{"compound": "hydrogen-terminated Si(001)-2×1 surface, in-plane strain −1.5% (positive = tensile)", "system": "reaction SiCl2(g) + H* → SiHCl2* (insertion in a surface bond) at a surface Si atom, slab model with a 2.29 nm² lateral cell", "method": "RPBE//r2SCAN+rVV10", "remark": "not checked against measurements", "adsorption energy before reaction (negative if bound) [eV]": 0.34, "reaction energy (from the separated reactants to the product) [eV]": -1.07}